* monoclinic zirconium dioxide (space group P2₁/c, no. 14), C–C defect pair (C_O–C_O), charge +4, at a 3-fold site of O, C1 symmetry, local vibrational mode: the 3rd highest of 3: RPBE at r2SCAN's lattice (remark: its lab check passed, but had no case like this) harm. freq. 928 cm⁻¹
* entrance-channel complex of the gas-phase Ru(C₆H₆) + Si(OH)(NH₂)₃ → RuH(OSi(NH₂)₃)(C₆H₆) reaction, triplet; second reactant: a molecular model of a silanol on nitride; surface modeled: silicon nitride: ωB97X-D3(BJ) Ru–N distance for the extra bond between the two reactants 2.24 Å, Ru-N MBO (additional reactant–reactant bond) 0.36, total Hirshfeld charge of the reactant 1 fragment -0.08 e, fragment spin population of reactant 1 1.92
* H loss from SiH₂OCH(CH₂N(CH₃)₂)(CH₃)* to give SiHOCH(CH₂N(CH₃)₂)(CH₃)* + H* on the Ni(111) facet: RPBE//rev-vdW-DF2 activation energy from the adsorbed reactant 0.04 eV
* Al(dmap)(CH3) adsorbed on Al/Ni-terminated NiAl(110), dmap: 1-dimethylamino-2-propoxide: RPBE//rev-vdW-DF2 (remark: the same calculation in rev-vdW-DF2 missed its lab check) formation energy relative to Al(s), CH₄(g), H₂O(g), NH₃(g) and H₂(g) 4.64 eV
* H at the asymmetric 52.2° grain boundary (3 -4 0)/(2 -11 10) (Σ75) in bcc W, lowest arrangement found, 2.66 solute atoms per nm²: PBEsol (remark: not checked against measurements) segregation energy per solute, mean, from its most favourable site in bulk W (negative if bound) -1.14 eV
* Ir(211): cyclo[C(CCH)CCHCHCH]* → cyclo[C(CCH)CCCHCH]* + H*: harmonic transition-state theory on rev-vdW-DF2 (remark: this method missed its lab check on barriers) decadic logarithm of the forward rate coefficient in s⁻¹ at 200 °C 1.8, decadic logarithm of the forward rate coefficient in s⁻¹ at 300 °C 4.0, decadic logarithm of the forward rate coefficient in s⁻¹ at 400 °C 5.5, log10 of the reverse rate constant in s⁻¹ at 300 °C, per site at unit coverages 6.0
* gas-phase reaction Sc(N(CH3)2)3 → Sc(N(CH3)2)2(CH3N) + CH3: rev-vdW-DF2//PBE0-D3(BJ) (remark: not checked against measurements) 298 K enthalpy of reaction 330.3 kJ mol⁻¹
* amorphous Al2O3 with 7.2 OH per nm², reaction O-H* + MoCp2H2 → O-MoH2(C5H5)* + CpH (MoCp2H2 = bis(cyclopentadienyl)dihydridomolybdenum), 1.11 nm² cell, gas at 10 Pa: transition-state theory on r2SCAN+rVV10 (remark: this method missed its lab check on sticking probabilities; one patch of a glass that a learned potential made; the slab has a lower form) log10 of the site-normalised net rate (s⁻¹) at 150 °C, parallel reactions not considered -7.6, log10 of the site-normalised net rate (s⁻¹) at 250 °C, parallel reactions not considered -6.3, log10 of the site-normalised net rate (s⁻¹) at 350 °C, parallel reactions not considered -5.4, log10 of the site-normalised net rate (s⁻¹) at 450 °C, parallel reactions not considered -4.8
* lone chromium atom on a free-standing one-layer 1H-MoSe₂ membrane with one vacant Se column (two Se atoms missing), adsorbed state, 79-atom supercell of the sheet: HSE06+rVV10 on r2SCAN+rVV10 geometries HOMO level, with the atom-side vacuum level as zero -5.22 eV, LUMO energy relative to the vacuum level on the atom's side -4.02 eV
* N on O's site in amorphous In-Ga-Zn oxide (In:Ga:Zn = 1:2:1), at an O site originally bonded to Zn at 1.87 Å, Zn at 1.91 Å, In at 1.99 Å, Fermi level at the conduction band minimum, against ½N2 and ½O2: HSE06 (relaxed in HSE06) (remark: a learned potential made the glass; not checked against measurements, and a related check on crystals missed; one site in one model; includes a lasting rearrangement of the glass) formation energy of the defect in the +1 charge state 5.29 eV
* a-InGaZnO₄ obtained at a quenching rate of 270 K ps⁻¹, In atom (neighbours O at 2.02, 2.09, 2.11, 2.17 and 2.22 Å; nearest metal Zn at 3.04 Å; 4.54 Å from the defect) at interstitial H (charge 0; as H on metal; nearest metals Zn at 1.7 Å, Zn at 1.9 Å, In at 2.7 Å, Ga at 2.9 Å and Ga at 3.1 Å): LAK on r2SCAN geometries (remark: a learned potential made the glass; the structure isn't a minimum in HSE06; the isotropic part lacks core polarization; this form is never the stable one in HSE06) ¹¹⁵In Fermi contact hyperfine coupling -34.7 MHz, ¹¹⁵In A-tensor principal value (smallest by absolute value) -32.8 MHz, ¹¹⁵In hyperfine coupling tensor principal component (intermediate in magnitude) -35.1 MHz, ¹¹⁵In A-tensor principal value (largest by absolute value) -36.2 MHz
* bare monoclinic HfO2(-111), surface Hf atom (bonded to 6 O, and to O of the adsorbate; 1.3 Å below the adsorbate-free surface's top heavy atom) beside the adsorbed product of the step MoO2Cl2 → MoO2Cl* + Cl*, coverage 0.76 per nm²: PBEsol ΔSCF on r2SCAN+rVV10 geometries (remark: its lab check passed, but had no case like this; its calibration, in a metal, may not carry over; the product may have lower forms; less sure for a transition metal in a compound) Hf 4f7/2 binding energy (referenced to the vacuum level of the adsorbate-free surface, calibrated to one measured line) 21.45 eV
* substrate-free 1L 2H-MoS₂ with one P adatom: r2SCAN+rVV10 stable charge state at midgap Fermi level 0.00 e
* O vacancy near the interface of Hf₀.₅Zr₀.₅O₂/SiO₂ on the (001) surface of Si, 4.7 Å into the amorphous Hf0.5Zr0.5O2 from interface 3, the second interface of SiO2 with Hf0.5Zr0.5O2, at a site bonded to 2 Hf + 1 Zr, Fermi level at the VBM of Si, against O2 molecules: HSE06 (remark: one site in one model; includes a wider rearrangement of the stack; not converged with the cell's size; a lower structure may be missing; not checked against measurements) formation energy, charge state +2 4.37 eV
* HfO₂ (polar orthorhombic, No. 29) doped with Y and Nb on 6.25% and 6.25% of the cation sites respectively, fully relaxed at zero stress, one Hf₂₈Y₂Nb₂O₆₄ special quasirandom structure, uniform switching path that exchanges the polar and spacer layers: HSE06 on r2SCAN+rVV10 geometries (remark: not checked against measurements; may be too low, as this method's own top may lie elsewhere; another path to the same state is lower) energy barrier to polarisation reversal, ΔE_b 35.7 meV per formula unit
* water impurity in amorphous In₂O₃ (one extra H2O, in molecular form or as two OH groups), at a site beside a void where it rests at charge 0 as two hydroxyls, with O bonded to In at 2.14 Å, In at 2.21 Å, In at 2.64 Å, and O bonded to In at 2.25 Å, In at 2.29 Å, In at 2.30 Å, Fermi level at the conduction band minimum, against water vapour: r2SCAN (remark: a learned potential made the glass; not checked against measurements, and a related check on crystals missed; without dispersion; one site in one model; includes a lasting rearrangement of the glass) formation energy of the defect in the 0 charge state -1.75 eV
* amorphous In-Ga-Zn oxide (In:Ga:Zn = 1:1:2), O atom (bonded to 1 In and 2 Ga; 2.78 Å from the defect) at an O vacancy holding one H (charge -1; as H on metal; the missing O was bonded to 1 Ga and 2 Zn; nearest metals Ga at 1.8 Å, Zn at 2.0 Å, Zn at 2.6 Å, Zn at 3.2 Å and Zn at 3.7 Å): r2SCAN (remark: not checked against measurements; a learned potential made the glass; it may ionize in a larger cell; metals trap two of the electrons, and in HSE06 such forms are almost never as stable as charge +1; includes a lasting rearrangement of the glass; without the cell's charged background, about 0.2 eV higher per unit of positive charge; with the core hole its sign may differ) O 1s binding energy shift in the initial-state approximation, relative to the O mean in the pristine film 0.15 eV, O 1s binding energy shift without final-state effects, relative to the same atom in the absence of the defect 0.14 eV
* [Al(C₂F₃O₂)(H₂O)₅]²⁺ in aqueous solution, octahedral, singlet, ligand bound by 1 carboxyl O; ligand, in any protonation state: trifluoroacetate: B3LYP-D4/C-PCM with 12 explicit outer waters mean aluminum–carboxyl oxygen bond length 1.917 Å, average aluminum–water bond length 1.905 Å, number of solute–outer water hydrogen bonds with the solute as donor 9, number of H-bonds accepted from outer-shell waters 1
* XeF₂ on substrate-free monolayer h-BN, 0.74 intact molecules per nm²: r2SCAN+rVV10 (remark: not checked against measurements; at best metastable, as a reacted form is lower in r2SCAN+rVV10) electronic adsorption energy ΔE_ads, exothermic negative -0.27 eV
* cleavage of the Y–O bond by H₃PO₄ in water for the YCl₂(H₂O)-OY(OH)₂(H₂O) cluster model of Y₂O₃, plus 3 explicit H2O, etchant conc. 1 M, route beginning with attachment of the incoming group to the metal: LC-ωPBE-D3(BJ)/SMD//B3LYP-D4 (remark: this method missed its lab check; the change with temperature is unreliable; the metal has fewer neighbors than in many solids, so may react far more easily than its film; the metal may hold too few waters; ωB97M-V's barriers on metals are below measured ones; forms with a further bridge, which can be much lower, were left out) log10 k (Eyring, per bond, k in s⁻¹, 80 °C, 1 M etchant) 6.0, log10 k (Eyring, per bond, k in s⁻¹, 160 °C, 1 M etchant) 7.3
* cobalt disilicide (CoSi₂) (space group Fm3̄m, no. 225), free-standing (111) nanofilm (thickness 0.61 nm), 6-atomic-layer slab, both surfaces Si-terminated, unrelaxed spacing of 0.77 Å to the subsurface Co layer, ordered H adlayer (8.2 atoms/nm²) on the top surface, T = 300 K, transport along [12̄1]: RPBE on rescaled r2SCAN geometries (remark: not checked against measurements) ballistic conductance per unit width at E − E_F = -0.2 eV 5.75 G₀/nm, ballistic conductance per unit width at E − E_F = -0.1 eV 5.02 G₀/nm, ballistic conductance per unit width at E − E_F = +0.1 eV 3.95 G₀/nm, ballistic conductance per unit width at E − E_F = +0.2 eV 4.03 G₀/nm
* SiO₂ on (112̄0) 4H-SiC, C atom (bonded to 1 O at 1.47 Å and 3 Si at 1.88 to 1.93 Å; 0.6 Å into the 4H-SiC from the interface) in a stack: PBEsol ΔSCF on HSE06 geometries (remark: atoms' shifts narrowly missed their lab check; one small model of the interface) carbon 1s binding energy minus its average over the interior of the 4H-SiC 1.59 eV, initial-state contribution to the C 1s core-level shift relative to the mean line inside the 4H-SiC 1.28 eV, C 1s final-state shift vs. the mean BE inside the 4H-SiC 0.31 eV
* the reaction Zn(C2H5)2* → Zn(C2H5)* + C2H5* on Mo(110) precovered with 14.3 Zn per nm², 1.12 nm² cell: rev-vdW-DF2 r(Zn···C) of the scissile bond in the transition structure 2.52 Å, imaginary frequency of the transition state (magnitude, rigid slab) 42 cm⁻¹, q_ads(TS), net Bader charge -0.21 e, change in forward activation energy on including zero-point energy 0.00 eV
* ruthenium (101̄0) surface, bare before adsorption, with 6.5 × 10¹⁴ O atoms/cm² adsorbed, reaction H2O(g) → O(surface) + H2(g), 0.92 nm² slab cell: r2SCAN+rVV10 (remark: this method missed its lab check; r2SCAN+rVV10's magnetism here may be an artefact) mean reaction energy between zero coverage and this coverage -0.38 eV